At the rev-vdW-DF2 level, the (11-20) facet of trigonal AuBiCuIn in P3m1, no. 156 (6.5 Å film) (remark: doubtful: it includes the strain energy of another functional's geometry) shows a surface formation energy of 0.79 J/m^2. According to PET-OMAD-S (machine-learned potential), the (010) facet of monoclinic AuPd₄Sn in C2/m, no. 12 (7.9 Å film) has a surface formation energy of 1.58 J/m^2. According to BEEF-vdW, the (110) surface of HfNbN2 in Pbcm (8.0 Å film) (remark: doubtful: it includes the strain energy of another functional's geometry) has a surface formation energy of 2.43 J/m^2. At the BEEF-vdW level, the (10-10) surface of La2Cu6P3 in P-62m (6.2 Å film) (remark: doubtful: it includes the strain energy of another functional's geometry) shows a surface formation energy of 1.04 J/m^2. At the rev-vdW-DF2 level, the (100) facet of orthorhombic B₄CrW₃ in Imm2, no. 44 (7.7 Å film) (remark: doubtful: it includes the strain energy of another functional's geometry) shows a surface formation energy of 4.08 J/m^2. At the r2SCAN meta-GGA level, the (11-20) surface of Y2ScN3 in P-3m1 (8.4 Å film) shows a surface formation energy of 2.52 J/m^2. According to r2SCAN meta-GGA, the (010) facet of monoclinic NiS₄Zr₂ in Cm, no. 8 (7.3 Å film) has a surface formation energy of 0.91 J/m^2. According to DFT (PBEsol), the (010) facet of orthorhombic Ag₂IrZn₈ in Immm, no. 71 (10.1 Å film) has a surface formation energy of 1.15 J/m^2. At the r2SCAN meta-GGA level, the (010) surface of Y2PtSi in Amm2 (5.9 Å film) shows a surface formation energy of 1.49 J/m^2. At the DFT (PBEsol) level, the (100) surface of NaCdPS4 in I-4 (12.8 Å film) shows a surface formation energy of 0.19 J/m^2. According to DFT (PBEsol), the (101) surface of rutile MoO2 in P42/mnm (10.4 Å film) has a surface formation energy of 1.37 J/m^2. According to DFT (PBEsol), the (110) facet of cubic CuNiTe in F-43m, no. 216 (10.2 Å film) has a surface formation energy of 0.86 J/m^2.